Simulation summary

- In2V3Ti (space group Amm2, no. 38): HSE06 transverse sound velocity vt of the polycrystalline aggregate 3.162 km s⁻¹, Debye temperature from elastic constants 413.3 K
- ordered RuSi0.75Ge0.25 (space group R3, no. 146): MACE-MPA-0 (machine-learned potential) volume per atom 13.6 Å³/atom
- FeB2O4 (space group C2/c, no. 15): r2SCAN+rVV10 (remark: not the ground state) largest local magnetic moment (spin contribution) 3.616 Bohr magnetons
- Mo3S3Br (space group R-3), neutral Br-on-Mo antisite, 28-atom cell: HSE06 DOS within ~0.4 eV of EF 0.276 states/eV per atom